DFT results

Pd<sub>2</sub>Au<sub>2</sub>AgCu<sub>2</sub> intermetallic in C2/m, no. 12, (001) facet, film thickness 5.9 Å by BEEF-vdW -> γ<sub>surf</sub> 1.18 J/m2
O1 S2 Yb2 in P2<sub>1</sub>/c, no. 14, (010) facet, film thickness 10.0 Å by HSE06 (remark: doubtful: it includes the strain energy of another functional's geometry) -> γ<sub>surf</sub> 1.18 J/m2
FeCN2 in P63/mmc, (11-20) surface, 7.6 Å film by PET-OMat-S (machine-learned potential) (remark: not the ground state) -> γ<sub>surf</sub> 0.33 J/m2
Bi2CuY(100) in P4/nmm, 6.7 Å slab by PET-MAD-S 1.6 (machine-learned potential) -> γ<sub>surf</sub> 0.73 J/m2
Ru<sub>2</sub>Rh intermetallic in P-3m1, no. 164, (10-10) facet, film thickness 9.3 Å by CHGNet 0.3.0 (machine-learned potential) -> γ<sub>surf</sub> 1.73 J/m2
barium palladium germanide (BaPdGe<sub>2</sub>) in R-3m, no. 166, (11-20) facet, film thickness 6.4 Å by r2SCAN -> γ<sub>surf</sub> 0.70 J/m2
Ge1 La4 P2 in Cmcm, no. 63, (110) facet, film thickness 8.1 Å by HSEsol (remark: doubtful: it includes the strain energy of another functional's geometry) -> γ<sub>surf</sub> 1.11 J/m2
CoNi<sub>2</sub>Cu intermetallic in R-3m, no. 166, (11-20) facet, film thickness 3.7 Å by r2SCAN+rVV10 -> γ<sub>surf</sub> 2.63 J/m2
CaPd<sub>4</sub>Sn<sub>2</sub> intermetallic in I4/mcm, no. 140, (101) facet, film thickness 5.8 Å by r2SCAN -> γ<sub>surf</sub> 1.06 J/m2
Ge2 Pd1 Pt5 Si1 in Amm2, no. 38, (010) facet, film thickness 22.8 Å by LDA (remark: doubtful: it includes the strain energy of another functional's geometry) -> γ<sub>surf</sub> 1.59 J/m2
Au<sub>3</sub>Sn<sub>2</sub>Bi intermetallic in P2<sub>1</sub>/m, no. 11, (100) facet, film thickness 14.4 Å by TM (remark: doubtful: it includes the strain energy of another functional's geometry) -> γ<sub>surf</sub> 0.63 J/m2
B19 MoRh in Pmma, (001) surface, 19.1 Å film by SevenNet-l3i5 (machine-learned potential) -> γ<sub>surf</sub> 1.91 J/m2
Al3 As5 B1 In1 in R3m, no. 160, (11-20) facet, film thickness 3.9 Å by HSE06 (remark: doubtful: it includes the strain energy of another functional's geometry) -> γ<sub>surf</sub> 0.43 J/m2
Zr4NbN4 in I4/m, (100) surface, 10.6 Å film by r2SCAN -> γ<sub>surf</sub> 2.16 J/m2
Sr<sub>2</sub>Zn<sub>6</sub>Ga<sub>3</sub> intermetallic in P-62m, no. 189, (10-10) facet, film thickness 13.3 Å by HSE06 (remark: doubtful: it includes the strain energy of another functional's geometry) -> γ<sub>surf</sub> 0.71 J/m2
nickel zirconium germanide (Ni<sub>2</sub>ZrGe<sub>2</sub>) in P4/nmm, no. 129, (100) facet, film thickness 7.6 Å by LDA (remark: doubtful: it includes the strain energy of another functional's geometry) -> γ<sub>surf</sub> 1.84 J/m2
titanium rhodium boride (Ti<sub>2</sub>Rh<sub>6</sub>B) in Fm-3m, no. 225, (111) facet, film thickness 9.0 Å by HSE06 (remark: doubtful: it includes the strain energy of another functional's geometry) -> γ<sub>surf</sub> 2.51 J/m2
Sc<sub>2</sub>Pt<sub>3</sub>Sn intermetallic in P-3m1, no. 164, (10-10) facet, film thickness 4.0 Å by SevenNet-l3i5 (machine-learned potential) -> γ<sub>surf</sub> 1.03 J/m2
lead tin selenide (Pb<sub>4</sub>SnSe<sub>5</sub>) in C2/m, no. 12, (100) facet, film thickness 12.4 Å by MACE-MPA-0 (machine-learned potential) -> γ<sub>surf</sub> 0.28 J/m2
Mg2Cd3S3Te2 in R3m, (11-20) surface, 8.5 Å film by SevenNet-l3i5 (machine-learned potential) -> γ<sub>surf</sub> 0.25 J/m2
zirconium gallium tin carbide (Zr<sub>4</sub>GaSnC<sub>2</sub>) in P-6m2, no. 187, (11-20) facet, film thickness 5.0 Å by PBEsol -> γ<sub>surf</sub> 2.16 J/m2
Rb2KOCl in Cmcm, (110) surface, 11.8 Å film by HSE06 -> γ<sub>surf</sub> 0.23 J/m2
Li2PtH6 in Fm-3m, (111) surface, 15.3 Å film by PBEsol -> γ<sub>surf</sub> 0.19 J/m2
Hf<sub>5</sub>Pd<sub>3</sub> intermetallic in P4/mmm, no. 123, (110) facet, film thickness 4.6 Å by MACE-MPA-0 (machine-learned potential) -> γ<sub>surf</sub> 1.56 J/m2
YPdGa intermetallic in Pnma, no. 62, (001) facet, film thickness 15.0 Å by PET-MAD-S 1.6 (machine-learned potential) -> γ<sub>surf</sub> 1.63 J/m2
FePt<sub>2</sub>Zn intermetallic in P4/mmm, no. 123, (110) facet, film thickness 5.9 Å by r2SCAN -> γ<sub>surf</sub> 2.01 J/m2
bismuth rhodium oxide (BiRhO<sub>3</sub>) in Pnma, no. 62, (001) facet, film thickness 10.6 Å by r2SCAN -> γ<sub>surf</sub> 1.09 J/m2
At1 Tl1 in Fm-3m, no. 225, (001) facet, film thickness 7.0 Å by PBEsol+SOC -> γ<sub>surf</sub> 0.09 J/m2
Hf<sub>5</sub>In<sub>3</sub> intermetallic in P4/mmm, no. 123, (110) facet, film thickness 10.9 Å by r2SCAN -> γ<sub>surf</sub> 1.63 J/m2
tungsten arsenide (WAs) in I4<sub>1</sub>md, no. 109, (110) facet, film thickness 4.7 Å by r2SCAN -> γ<sub>surf</sub> 1.06 J/m2
As3 B2 In2 P1 in Cm, no. 8, (010) facet, film thickness 9.3 Å by r2SCAN -> γ<sub>surf</sub> 0.26 J/m2
Cl1 Pr1 Te1 in P4/nmm, no. 129, (100) facet, film thickness 4.4 Å by r2SCAN -> γ<sub>surf</sub> 0.23 J/m2